Calculated properties

RuPt4NiGe4 [Amm2], neutral platinum vacancy (VPt) (site 2 of 2), 30-atom cell by DFT-r2SCAN -> mean outward shift of the defect site's first shell of neighbours -0.056 Å, largest shift of a host atom 0.210 Å
powellite (CaMoO4), tungsten incorporated on the molybdenum sublattice (WMo), 1 in 8 by DFT (LDA) (remark: doubtful: it includes the strain energy of another functional's geometry) -> substitution energy -0.26 eV
LiMgPtSb(110) surface [F-43m], 4.6 Å film by r2SCAN+rVV10 -> density of states within about 0.2 eV of the Fermi level 0.287 states/eV per atom
AgNCO [P2_1/m], isolated sheet, 1 layer by HISS -> electron effective mass 0.57 m_e
TaCl3Br [Immm], neutral chlorine vacancy (VCl) (1-fold site), 30-atom cell, from the pure elements by MACE-MPA-0+D3(BJ) (machine-learned potential) -> formation energy 2.91 eV
Pt2Si [P31m], Fe substituting for Si (9-fold site), 1 in 9 by PET-OMat-S (machine-learned potential) -> substitution energy 2.12 eV
Ti4Al [Imma] by DFT-HSE06 -> computed band gap 0.00 eV
TaZn2 [P63/mmc], Ga substituting for Zn (6-fold site), 12.5% Ga by MS-PBEl -> density of states within about 0.4 eV of the Fermi level 0.411 states/eV per atom
MgYPt4Al2 [R-3m], (11-20) surface, 6.4 Å film by DFT-PBEsol -> density of states within about 0.2 eV of the Fermi level 0.550 states/eV per atom
ordered Cs0.5Rb0.5Ag3Te0.5S1.5 [Cm] by HISS+SOC -> computed band gap 2.98 eV
HfZrAg(110) surface [I4mm], 9.0 Å film by rev-vdW-DF2 -> density of states within about 0.2 eV of the Fermi level 1.200 states/eV per atom
ZrNbTe4 [P-3m1] by PBEsol+DMFT -> largest lasting moment of a d shell in the paramagnet 0.279 μB, largest instantaneous moment of a d shell 1.792 μB
In2SiS3 [P-1], sheet, 2 layers by rVV10 -> ionization potential 5.01 eV
Au3Sn3Bi(0001) surface [R-3], 12.1 Å film by DFT-HSE06 (remark: doubtful: it includes the strain energy of another functional's geometry) -> surface energy 0.38 J/m2
orthorhombic W2C, phosphorus incorporated on the carbon sublattice (PC), 25% P by DFT (LDA) -> density of states within about 0.4 eV of the Fermi level 0.515 states/eV per atom
ordered Cs0.5Rb0.5InO [Cm] by SevenNet-l3i5 (machine-learned potential) -> shear modulus (Hill average) 5.15 GPa, Young's modulus (Hill average) 13.23 GPa, Poisson's ratio (Hill average) 0.284, longitudinal speed of sound in a polycrystal 1.938 km/s, transverse speed of sound in a polycrystal 1.065 km/s, elastic Debye temperature 114.7 K